compound; symmetry; case; functional; remark; κC/(κP + κC) at room temperature (phonon BTE, HSE06, mass substitution on one element) [%]; Γ_4ph/Γ_total of heat-carrying modes (300 K, BTE, HSE06, modified mass for one element) [%]; phonon mean free path at 50% cumulative lattice thermal conductivity at room temperature (BTE, HSE06, one element's mass changed) [nm]; a-axis lattice thermal conductivity at room temperature (BTE, HSE06, atomic mass of one element modified) [W/(m K)]; lattice thermal conductivity along the b axis at room temperature from the Boltzmann transport equation in HSE06 with the atomic mass of one element changed [W/(m K)]; κph parallel to c at room temperature from the Peierls–Boltzmann equation at the HSE06 level, with one element assigned a different mass [W/(m K)]
CdS; P63mc, #186; temperature: 300, mass of: Cd, mass: 200.6; Boltzmann equation in the hybrid HSE06, with Cd's mass set to 200.6; -; 3.51; 22.3; 213.1; 9.17; 9.17; 8.43
MgCd3Se4; P-43m; temperature: 300, mass of: Mg, mass: 112.4; Boltzmann equation in the hybrid HSE06, with Mg's mass set to 112.4; -; 1.00; 29.0; 241.2; 9.55; 9.55; 9.55
Cu2ZnO4; I41/amd, #141; temperature: 300, mass of: Zn, mass: 24.3; Boltzmann equation in the hybrid HSE06, with Zn's mass set to 24.3; -; 1.72; 6.5; 75.8; 49.85; 49.85; 8.76
Bi3ScMo2O12; C2/c, #15; temperature: 300, grain: 20, mass of: Bi, mass: 73.0; Boltzmann equation in the hybrid HSE06, with Bi's mass set to 73; -; 35.45; 11.5; 8.1; 1.76; 1.11; 2.04
defect chalcopyrite ZnGa2S4; I-4; temperature: 300, grain: 20, mass of: S, mass: 67.0; Boltzmann equation in the hybrid HSE06, with S's mass set to 67; -; 1.00; 8.0; 121.5; 10.35; 10.35; 14.78
PbZn2SiN4; Pmn21, #31; temperature: 300, mass of: Pb, mass: 118.7; Boltzmann equation in the hybrid HSE06, with Pb's mass set to 118.7; -; 0.49; 3.8; 392.7; 33.82; 26.64; 34.00
ordered Hg0.5Zn0.5O; R-3m, #166; temperature: 300, mass of: Hg, mass: 107.9; Boltzmann equation in the hybrid HSE06, with Hg's mass set to 107.9; -; 3.70; 8.8; 17.4; 5.37; 5.37; 10.83
SrMg2Ga2N4; P4/m, #83; temperature: 300, mass of: Mg, mass: 70.0; Boltzmann equation in the hybrid HSE06, with Mg's mass set to 70; -; 4.28; 7.0; 20.9; 5.00; 5.00; 10.73
Zn2SnSiP4; I-4, #82; temperature: 300, mass of: Si, mass: 72.6; Boltzmann equation in the hybrid HSE06, with Si's mass set to 72.6; -; 0.26; 8.5; 481.4; 33.02; 33.02; 31.68
powellite (CaMoO4); -; temperature: 300, mass of: Ca, mass: 87.6; Boltzmann equation in the hybrid HSE06, with Ca's mass set to 87.6; -; 12.91; 8.7; 7.9; 2.96; 2.96; 2.64
MgB4; Pnma, #62; temperature: 300, mass of: Mg, mass: 6.1; Boltzmann equation in the hybrid HSE06, with Mg's mass set to 6.1; -; 2.13; 9.0; 111.9; 26.97; 38.23; 27.93
AgZn2AlS4; I-42m; temperature: 300, mass of: Zn, mass: 200.6; Boltzmann equation in the hybrid HSE06, with Zn's mass set to 200.6; -; 1.74; 19.2; 174.7; 5.54; 5.54; 4.31
pyrochlore Y2Ge2O7; Fd-3m; temperature: 300, grain: 20, mass of: Y, mass: 276.0; Boltzmann equation in the hybrid HSE06, with Y's mass set to 276; -; 10.76; 11.5; 32.8; 5.17; 5.17; 5.17
ZnBeTe2; I-42d, #122; temperature: 300, mass of: Zn, mass: 111.0; Boltzmann equation in the hybrid HSE06, with Zn's mass set to 111; -; 1.09; 9.1; 185.6; 11.15; 11.15; 10.59
NdBiO2Br2; P4mm, #99; temperature: 300, mass of: Br, mass: 35.5; Boltzmann equation in the hybrid HSE06+D3, with Br's mass set to 35.5; relaxed again to a c axis 9% shorter than its try's; 3.28; 7.4; 14.6; 5.32; 5.32; 1.05
Li4Ca3Si2N6; C2/m; temperature: 300, mass of: Ca, mass: 7.0; Boltzmann equation in the hybrid HSE06, with Ca's mass set to 7; -; 10.39; 9.9; 23.8; 7.09; 6.80; 6.77